Simulation summary

Formula, Method, Hirshfeld charge on the V in the product [e]
addition channel of the gas-phase VOCl₃ + N₂H₄ reaction leading to V(NH₂NH)(OH)Cl₃, ωB97X-D3(BJ), 0.38